DFT results

1. bare (0001)-oriented ruthenium surface, surface Ru atom (bonded to 9 Ru, and to C of the adsorbate; 0.2 Å above the adsorbate-free surface's top heavy atom; one of 2 alike) beside the adsorbed product of the step W(CO)6 → W(CO)5* + CO*, areal coverage of 0.99 per square nanometer: r²SCAN on r²SCAN+rVV10 geometries (remark: the product may have lower forms) Bader charge of Ru (ground state) 0.10 e, Bader charge of Ru (with the core hole, counting its charge) -0.19 e, range of the initial-state Ru 3d5/2 shifts over the like atoms (highest less lowest) 0.06 eV